Task: estimate the RPBE result for diffusion of the pair of substitutional P and a vacancy on Ni sites along the coincidence interface of NiAl(110) with Si-terminated 3C-SiC(111) (10:14 surface unit cells, twist angle 10.9°, in-plane strain in SiC of 1.4% and -0.6%) (remark: the same calculation in r2SCAN missed its lab check; an idealized interface; a path might leave an antisite behind).
Answer: migration energy along [1-10] 2.56 eV, excess migration barrier over bulk for the easiest direction 0.74 eV and migration barrier in the easiest direction minus the bulk's, plus the segregation energy -0.86 eV

Q: What does r2SCAN meta-GGA give for Cd diffusing by the vacancy mechanism in IrAl in Pm-3m (replacing aluminum, with an aluminum-site vacancy as its partner) (remark: not checked against measurements; the ideal crystal is unstable in this method; activation energies built on it missed their lab check)?
A: The migration barrier in all three dimensions is 2.36 eV and the energy of the highest solute–vacancy exchange transition state above the lowest-energy solute–vacancy pair is 2.36 eV.

Q: What does DFT (PBEsol) give for diffusion of the interstitial C along the Σ9 (221)[1-10] symmetric tilt grain boundary in CsCl-type NiAl (remark: not checked against measurements)?
A: The migration energy along [1-10] is 0.71 eV, the migration energy along [11-4] is 0.90 eV, the excess migration barrier over bulk for the easiest direction is 0.29 eV and the migration barrier in the easiest direction minus the bulk's, plus the segregation energy is -0.77 eV.

Q: What does PBEsol on r²SCAN geometries give for Os migration by the interstitial mechanism in ZrB2 in P6/mmm (remark: not checked against measurements)?
A: The migration energy in the (001) plane is 3.18 eV, the upper bound on the 3D migration barrier is 3.62 eV, the true interstitial energy above the ground-state configuration on a host lattice site is 2.64 eV and the interstitial migration energy Em along a path that never takes a substitutional site is 0.55 eV.